Calculated properties

ZnWN₂ (P6₃mc)
functional: r²SCAN
mass density: 10.95 g/cm3
decomposition energy (negative if stable): 28 meV per atom
cohesive energy per atom: 5.17 eV atom⁻¹

WMo₃BC₃ (P6̄m2)
functional: r²SCAN
mass density: 10.15 g/cm3
decomposition energy (negative if stable): 169 meV per atom
cohesive energy per atom: 6.82 eV atom⁻¹
density of states at the Fermi level: 0.30 per eV per atom

CsZr4N5 (R3m)
functional: r2SCAN+rVV10
mass density: 6.72 g/cm3
decomposition energy (negative if stable): 15 meV per atom
cohesive energy per atom: 6.57 eV atom⁻¹
density of states at the Fermi level: 0.06 per eV per atom

GaAl₃Sb₄ (I4̄2m)
functional: r²SCAN
mass density: 4.52 g/cm3
decomposition energy (negative if stable): 2 meV per atom
cohesive energy per atom: 3.23 eV atom⁻¹

PtIn (P2₁3)
functional: r²SCAN
mass density: 14.32 g/cm3
decomposition energy (negative if stable): 98 meV per atom
cohesive energy per atom: 4.57 eV atom⁻¹
density of states at the Fermi level: 0.28 per eV per atom

SnSi₉ (I4̄)
functional: r2SCAN+rVV10
mass density: 2.91 g/cm3
decomposition energy (negative if stable): 42 meV per atom
cohesive energy per atom: 4.64 eV atom⁻¹

Ti₃₀N₃₁ (P3m1)
functional: r²SCAN
mass density: 5.37 g/cm3
decomposition energy (negative if stable): 37 meV per atom
cohesive energy per atom: 6.62 eV atom⁻¹
density of states at the Fermi level: 0.39 per eV per atom

K₅Li₅Tl₂Ba₅Zn₆GeF₃₆ (Cm)
functional: r²SCAN
mass density: 5.04 g/cm3
decomposition energy (negative if stable): 29 meV per atom
cohesive energy per atom: 4.30 eV atom⁻¹

Zr₃Au₄Sn₄ (Immm)
functional: r²SCAN
mass density: 10.77 g/cm3
decomposition energy (negative if stable): 226 meV per atom
cohesive energy per atom: 4.24 eV atom⁻¹
density of states at the Fermi level: 0.48 per eV per atom

MgTa₂F₁₂·2H₂O (P1̄), NSP calculation
functional: r2SCAN+rVV10
mass density: 4.19 g/cm3
cohesive energy per atom: 4.98 eV atom⁻¹

Rb₂CuVS₄ (Fddd)
functional: r2SCAN+rVV10
mass density: 3.32 g/cm3
decomposition energy (negative if stable): 12 meV per atom
cohesive energy per atom: 4.08 eV atom⁻¹

Bi₃₁ScAs₁₆S₃₂ (Pm), NSP calculation
functional: r2SCAN+rVV10
mass density: 7.09 g/cm3
cohesive energy per atom: 3.21 eV atom⁻¹

Gd₈CuGa₇O₂₄ (P2₁/c)
functional: r²SCAN
mass density: 8.12 g/cm3
decomposition energy (negative if stable): 31 meV per atom
cohesive energy per atom: 5.94 eV atom⁻¹

Ca₂Al₂Ge₂Te (P6₃/mmc)
functional: r²SCAN
mass density: 3.95 g/cm3
decomposition energy (negative if stable): 30 meV per atom
cohesive energy per atom: 3.92 eV atom⁻¹

ScZr₅ZnSb (C2)
functional: r2SCAN+rVV10
mass density: 6.43 g/cm3
decomposition energy (negative if stable): 75 meV per atom
cohesive energy per atom: 5.17 eV atom⁻¹
density of states at the Fermi level: 0.89 per eV per atom

Cs₂BaSrH₆ (P2₁/c)
functional: r²SCAN
mass density: 3.28 g/cm3
decomposition energy (negative if stable): 52 meV per atom
cohesive energy per atom: 2.36 eV atom⁻¹

Lu8Nb8O31 (P1)
functional: r²SCAN
mass density: 7.73 g/cm3
decomposition energy (negative if stable): 39 meV per atom
cohesive energy per atom: 7.07 eV atom⁻¹

Mg4N2Te (Fd-3m)
functional: r2SCAN+rVV10
mass density: 3.56 g/cm3
decomposition energy (negative if stable): 137 meV per atom
cohesive energy per atom: 3.61 eV atom⁻¹

Cs₃Li₂GeAsP₂ (C2/m)
functional: rev-vdW-DF2
mass density: 4.13 g/cm3
decomposition energy (negative if stable): 4 meV per atom

ZnBeO₂ (Pna2₁)
functional: r²SCAN
mass density: 4.91 g/cm3
decomposition energy (negative if stable): 27 meV per atom
cohesive energy per atom: 5.02 eV atom⁻¹

NaCuS2 (C2/m)
functional: r²SCAN
mass density: 3.01 g/cm3
decomposition energy (negative if stable): 60 meV per atom
cohesive energy per atom: 3.33 eV atom⁻¹
density of states at the Fermi level: 0.17 per eV per atom

Sc5Sb4Te (Immm)
functional: r2SCAN+rVV10
mass density: 5.55 g/cm3
decomposition energy (negative if stable): 5 meV per atom
cohesive energy per atom: 4.67 eV atom⁻¹
density of states at the Fermi level: 0.25 per eV per atom

BaTiO₃ (C222₁)
functional: r²SCAN
mass density: 5.66 g/cm3
cohesive energy per atom: 6.41 eV atom⁻¹
experimental value: BaTiO3 (P4mm): density = 6.04 g/cm³

AuInO₂ (R3̄m)
functional: r2SCAN+rVV10
mass density: 9.80 g/cm3
cohesive energy per atom: 4.24 eV atom⁻¹

Ag₂O₃ (Fdd2)
functional: r²SCAN
mass density: 7.00 g/cm3
decomposition energy (negative if stable): 86 meV per atom
cohesive energy per atom: 2.90 eV atom⁻¹
experimental value: density = 7.084 g/cm³

W₉Se₆S₁₁ (C2/m)
functional: r2SCAN+rVV10
mass density: 8.16 g/cm3
decomposition energy (negative if stable): 74 meV per atom
cohesive energy per atom: 5.55 eV atom⁻¹

Ba2Sb7I (P213)
functional: r²SCAN
mass density: 5.49 g/cm3
decomposition energy (negative if stable): 51 meV per atom
cohesive energy per atom: 3.00 eV atom⁻¹

TiV₂O₇ (Pa3̄)
functional: r2SCAN+U
mass density: 2.76 g/cm3
decomposition energy (negative if stable): -17 meV per atom

In₁₅GaN₁₆ (I4̄3m)
functional: r2SCAN+rVV10
mass density: 6.88 g/cm3
decomposition energy (negative if stable): 21 meV per atom
cohesive energy per atom: 3.88 eV atom⁻¹

MgPd₂Sb (I4/mmm)
functional: r²SCAN
mass density: 8.71 g/cm3
decomposition energy (negative if stable): 53 meV per atom
cohesive energy per atom: 3.68 eV atom⁻¹
density of states at the Fermi level: 0.30 per eV per atom

Cs₃Ta₁₈W₁₂Sn₂Sb₄ (C2/m)
functional: r2SCAN+rVV10
mass density: 13.16 g/cm3
decomposition energy (negative if stable): 78 meV per atom
cohesive energy per atom: 7.08 eV atom⁻¹
density of states at the Fermi level: 0.61 per eV per atom

Cu₂Ti₃O₇ (P1̄)
functional: r²SCAN
mass density: 4.32 g/cm3
decomposition energy (negative if stable): 36 meV per atom
cohesive energy per atom: 6.06 eV atom⁻¹